r2SCAN predicts that La$_3$CoZn$_2$ [Pnma, no. 62] has a closest Co–Zn contact distance of 2.52 Å, a closest La–Co contact distance of 2.70 Å and a closest La–Zn contact distance of 3.08 Å. r2SCAN+rVV10 gives AsSeCl [P2$_1$/c, no. 14] an average electron effective mass of 0.59 m_e. r2SCAN+U shifted to the HSE06 gap predicts that Cs2Li2NiF6 [C2/m] has a n$_∞$ of 1.53, a high-frequency dielectric constant ε$_∞$ of 2.35, a RI at 589 nm of 1.54, a long-wavelength birefringence of 0.014, a 589 nm birefringence of 0.015 and an Abbe number of 83. r2SCAN+rVV10 predicts that CaIr4Bi12 [Im-3] has a plasma frequency ω$_p$ of 2.12 eV, an rms Fermi velocity ⟨v_F²⟩^(1/2) of 4.04 ×10⁵ m/s and a ρλ of 53.4 ×10⁻¹⁶ Ω m². r2SCAN predicts that HfZr$_4$Zn$_3$ [P4/mmm, no. 123] has a hafnium 5d density of states at the Fermi energy per eV per hafnium atom of 0.79, a zirconium 4d density of states at the Fermi energy per eV per zirconium atom of 0.84 and a zinc 3d density of states at the Fermi energy per eV per zinc atom of 0.009. r2SCAN gives Ba$_3$Hf$_2$O$_5$S$_2$ [I4/mmm, no. 139] a conduction-band density-of-states effective mass of 2.2 m_e, a 300 K effective density of conduction-band states N$_C$ of 8.4e+19 per cm³, an energy of the next conduction band above the lowest one of 0.00 eV, a hole eff. mass of 1.0 m_e, a hole DOS mass m$_{dh}$ of 5.3 m_e and an effective density of states for holes at room temperature of 3e+20 per cm³. r2SCAN gives TaW5 [C2/m] a bulk elastic modulus of 300 GPa. r2SCAN predicts that HoRh$_3$B$_2$ [P6/mmm, no. 191] has a CIE 1976 lightness of 78, an a* of 1, a b* value of 7 and a C* (CIELAB color) of 7.